Computed values

TASK gives an N vacancy with 2 H atoms added near the interface between SiO2 and the polar faces of Al0.25Ga0.75N (in the Al0.25Ga0.75N layer, 1.3 Å from its metal-polar (0001) boundary with SiO2 (interface 1)) (remark: one site in one model; shallow levels aren't counted; the passivant doesn't stay bonded at the defect; the defect moves or rebonds away from this site; includes a wider rearrangement of the stack; its depth differs with its charge) a stable charge with the Fermi level at the VBM of Al0.25Ga0.75N of 3 e and a stable charge with the Fermi level at the CBM of Al0.25Ga0.75N of -1 e.